| Crystal | Space group | Method | Result |
|---|---|---|---|
| EuLu2ZnAl2 | I4/mmm | GGA-PBE | density 7.42 g cm⁻³; energy above the lowest-energy combination of other phases 29 meV/atom; cohesive energy (E$_{coh}$) 3.38 eV atom⁻¹; DOS at E$_F$ 0.69 per eV per atom |
| CsMo$_2$Br$_7$ | Fmm2, #42 | rev-vdW-DF2 | calculated minimum vertical gap between the valence and conduction bands 0.43 eV |
| UVF6 | Fm-3m | r2SCAN+U | formation energy from the elements -3.6 eV atom⁻¹ |
| Rb2AuI | P4/mmm | r2SCAN meta-GGA | magnetization M 0.0 μB/atom |
| BaSeF | P2$_1$/c, #14 | r2SCAN+rVV10 | formation energy from the elements -2.8 eV atom⁻¹ |
| Fe$_2$HfO$_4$ | I4$_1$/a, #88 | r2SCAN meta-GGA | formation energy from the elements -2.3 eV atom⁻¹ |
| Mn$_4$Pd$_5$Sn$_4$ | P$\bar{4}$m2, #115 | r2SCAN meta-GGA | density 8.35 g cm⁻³; energy above the lowest-energy combination of other phases 1 meV/atom; cohesive energy (E$_{coh}$) 3.99 eV atom⁻¹; DOS at E$_F$ 0.46 per eV per atom |
| YAlGe | Cmcm, #63 | r2SCAN meta-GGA | bulk modulus K 88 GPa |